Task: estimate the dielectric-dependent r2SCAN hybrid on r2SCAN geometries result for Cr on Ga's site at the threading screw (c-type) dislocation in GaN [P63mc] (Burgers vector [0001], line along [0001], lowest core structure found, one defect per 10.4 Å of line) (remark: the same calculation in r2SCAN missed its lab check in Si).
Answer: E$_{b}$ to the dislocation (q = +1, E$_{b}$ > 0 attractive) 1.12 eV

Q: What does RPBE on PBEsol geometries give for Pt substituting for Ru at the basal ⟨a⟩ edge dislocation in Ru [P6$_{3}$/mmc, No. 194] (b = 1/3⟨11-20⟩, ξ ∥ ⟨1-100⟩, gliding on (0001), periodic images of the defect 9.3 Å apart along the line) (remark: the same calculation in r2SCAN missed its lab check in other metals)?
A: The E$_{b}$ to the dislocation, positive if attractive is 0.66 eV.

Q: What does dielectric-dependent r2SCAN hybrid on r2SCAN geometries give for C_Si at a 60-degree perfect dislocation in Si [Fd$\bar{3}$m, No. 227] (Burgers vector 1/2⟨110⟩, line along ⟨110⟩, glide plane (111), core structure: glide set, with a 5/7 ring and its core atoms paired along the line, one defect per 15.4 Å of line) (remark: the same calculation in r2SCAN missed its lab check)?
A: The E$_{b}$ to the dislocation (q = 0, E$_{b}$ > 0 attractive) is 1.37 eV.

Q: What does dielectric-dependent r2SCAN hybrid on r2SCAN geometries give for Zn interstitial at the Ga-core 30° Shockley partial dislocation in As1 Ga1 [F$\bar{4}$3m, No. 216] (Burgers vector 1/6⟨112⟩, line along ⟨110⟩, glide plane (111), core structure: glide set, with its core atoms paired along the line, one defect per 16.0 Å of line) (remark: the same calculation in r2SCAN missed its lab check in Si; the core shifts or is rebuilt, so it depends on the defects' spacing; includes the potential of a charged line, which depends on the cell)?
A: The E$_{b}$ to the dislocation (q = +2, E$_{b}$ > 0 attractive) is 1.37 eV.